formula; symmetry; theory; bulk modulus [GPa]
ReNiIr; Ama2; r²SCAN; 347